First-principles data

HSE06 run on ordered Ba₀.₅Sr₀.₅MoO₄ (C2/c, monoclinic) finished: enthalpy of formation = -2.5 eV atom⁻¹
r²SCAN run on Li₃Ca₄Mg₅ (P-6m2, hexagonal) finished: enthalpy of formation = -0.1 eV atom⁻¹
r2SCANh run on LiBaNbSe₄ (I222, orthorhombic) finished: enthalpy of formation = -1.5 eV atom⁻¹
r2SCAN+U run on Au2CrO4 (I41/amd) finished: enthalpy of formation = -0.9 eV atom⁻¹
r2SCAN+rVV10 run on La₂NCl₃ (Ibam, orthorhombic) finished: enthalpy of formation = -2.6 eV atom⁻¹
PBE run on K₂FeF₅ (C2/m, monoclinic) finished: enthalpy of formation = -2.6 eV atom⁻¹
r²SCAN run on Cs₂ZnSi (Cmcm, orthorhombic) finished: enthalpy of formation = -0.1 eV atom⁻¹
r²SCAN run on Pb₂MgReO₆ (Fm-3m, cubic) finished: enthalpy of formation = -1.8 eV atom⁻¹
r²SCAN run on La₂Pt₇ (R-3m, rhombohedral), non-spin-polarized finished: enthalpy of formation = -1.0 eV atom⁻¹
rev-vdW-DF2 run on As2Te3 (R3c) finished: enthalpy of formation = 0.1 eV atom⁻¹; vs lab value: As2Te3 (C2/m): formation enthalpy -9 kcal/mol (298 K)
rev-vdW-DF2 run on CsGaI4 (P42/nmc) finished: enthalpy of formation = -0.9 eV atom⁻¹
r²SCAN run on Sc2Mg4Ga3 (Amm2) finished: enthalpy of formation = -0.4 eV atom⁻¹
PBE run on witherite (BaCO3) (Pnma) finished: enthalpy of formation = -2.3 eV atom⁻¹; vs lab value: formation enthalpy -1216 kJ/mol (298 K)
r²SCAN run on UO₃ (Fm-3m, cubic) finished: enthalpy of formation = -2.5 eV atom⁻¹; vs lab value: UO3 (γ): formation enthalpy -292.4 kcal/mol, or -3.17 eV/atom (298 K, solution calorimetry)
r²SCAN run on Ba₂ZnMoO₆ (Fm-3m, cubic) finished: enthalpy of formation = -2.6 eV atom⁻¹
r2SCAN+rVV10 run on RbSbAs (C2/m), no spin finished: enthalpy of formation = -0.4 eV atom⁻¹